Calculated properties

r2SCAN meta-GGA predicts that K2TaF6 [P4_2/mnm] has a density-of-states mass of conduction electrons of 16 mₑ, a 300 K effective density of conduction-band states NC of 1.6e+21 cm⁻³, a separation between the lowest conduction band and the next one of the same spin of 0.00 eV, an E_CBM(opposite spin) − E_CBM of 0.47 eV, a valence band DOS mass of 20 mₑ and a valence-band effective DOS at 300 K of 2.3e+21 cm⁻³.